{"compound": "α-quartz SiO2(10-10) with 7.6 vicinal silanols per nm²", "system": "band of the bend of OH bonded to Hf and Si (the lower in wavenumber of 2 such; one mode per cell) at the reacting site after the step O-H* + HfCl4 → O-HfCl3* + HCl, 1.3 nm² cell", "method": "r²SCAN+rVV10", "remark": "not checked against measurements; the product may have lower forms", "integrated IR absorption intensity per cell, polarised along the surface normal [km/mol]": 0.6}